With HSE06, we obtain for tin lead germanide (SnPb3Ge8) in Cm, #8 (remark: doubtful) a SnGe2–PbGe2 mixing energy (Imma endmembers as reference) of 8.653 meV atom⁻¹.